We ran HSE06 on Na$_{2}$FeIO$_{6}$ (No. 14) and found that its calculated least direct gap is 3.31 eV and its density is 4.95 g/cm³.

We ran PBE0 on LuBrF2 (P-3m1) and found that its calculated least direct gap is 6.16 eV, its density is 6.57 g/cm³ and its energy above competing phases is 109 meV/atom.

When BaGe$_{2}$S$_{5}$ (No. 8) is calculated with r2SCAN, the calculated least direct gap is 2.13 eV.

When LiLuO2 (I41/amd) is calculated with HSE06, the calculated least direct gap is 5.87 eV.